{"formula": "reactant complex of the gas-phase oxidative addition Ru(CH3)Cp(CO) + CH3CH2I → Ru(C2H5)(CH3)CpI(CO)", "case": "calculated as a singlet", "xc": "ωB97X-D3(BJ)", "scissile C–I bond distance [Å]": 2.13, "C-I Mayer bond order (bond broken by the reaction)": 0.99, "r_Ru–C (bond formed during the reaction) [Å]": 3.77, "Mayer bond index of the Ru-C bond that the reaction creates": 0.00, "r_Ru–I (bond formed during the reaction) [Å]": 2.59, "Mayer bond index of the Ru-I bond that the reaction creates": 0.67}